First-principles data

Crystal & Symmetry & Method & Vzz(Ni) [×10²¹ V/m²] & Ni quadrupolar asymmetry parameter ηQ & Unsigned quadrupole coupling constant (QCC) of Ni [MHz] & Highest Ni NQR frequency [MHz] \\
\hline
Hf7Ni3 & No. 186 & r2SCAN meta-GGA & 9.18 & 0.09 & 36.0 & 18.0 \\